{"compound": "Al6InMgBa2", "space_group": "C222", "method": "PBEsol", "polycrystalline longitudinal sound velocity [km/s]": 4.955, "shear sound speed (polycrystalline) [km/s]": 2.977, "elastic-constant Debye temperature T_D [K]": 338.7}
{"compound": "TiHf2Zr3Ge2Si", "space_group": "Amm2", "method": "PBEsol", "polycrystalline longitudinal sound velocity [km/s]": 5.434, "shear sound speed (polycrystalline) [km/s]": 3.132, "elastic-constant Debye temperature T_D [K]": 390.7}